{"compound": "4H-silicon carbide", "system": "C–Cl complex (C_Si–Cl_C), 4H host, defect with charge +1 and Cs point-group symmetry", "method": "RPBE at r2SCAN's lattice", "interatomic distance d_C–C from the defect C, averaged over 3 adjacent C atoms [angstrom]": 1.592}